Computed values

Compound  Case  Theory  Internuclear distance of the scissile In–P bond to the leaving group [Å]  Absolute value of the imaginary frequency [cm⁻¹]  Length of the forming In–O bond [Å]  Bond angle between the attacking and departing groups [°]
1st TS for In-P cleavage with OH⁻(aq) as the etching species and the In(OH)2(H2O)-PH2 cluster standing in for InP  no further explicit waters, etchant at 1 mol/L, hydrolysis; at this point: In-O forms and In-P breaks  B3LYP-D4/C-PCM  3.613  82  2.236  59